SevenNet-l3i5 (machine-learned potential) run on NaRhCl6 [R-3, #148] finished: compression modulus = 10 GPa
r2SCAN+D3(BJ) run on C7H6ClN3O4S2 [P1], +0.5% biaxial strain in the (001) plane finished: calculated VBM–CBM gap = 3.70 eV
HSE run on Pb4Cd2Te5Se [C2/m, #12], -2% biaxial strain parallel to (001) finished: atomic volume = 31.0 Å^3/atom
r2SCAN+D3(BJ) run on Bi4S3Te3 [Cm, #8], -3% biaxial strain parallel to (0001) finished: atomic volume = 29.3 Å^3/atom
DFT-LDA run on HgMnH6 [C2/m, #12] finished: magnetic moment = 0.36 μB/atom
HSE06+BSE run on CS2 [Cmce, #64] finished: median photon energy of the optical transitions = 7.111 eV
r²SCAN run on PtPd2Al [P4/mmm], on the lattice of PtPd2In finished: compression modulus = 118 GPa
BLYP+D3 run on Se2S [C2] finished: compression modulus = 18 GPa
r²SCAN run on Cd3Zn3Se5Te [P3m1] finished: calculated VBM–CBM gap = 0.92 eV
r²SCAN run on NaInHfF6 [P312, #149], +1% biaxial strain parallel to (10-10) finished: atomic volume = 18.2 Å^3/atom
r²SCAN run on WMn2AlB4 [Pmmm, #47] (remark: doubtful) finished: ΔHf = -0.33 eV/atom
r²SCAN run on cubic perovskite BaNbO3, under 12 GPa finished: density of states N(E) averaged over approximately EF ± 0.2 eV = 0.232 states/eV per atom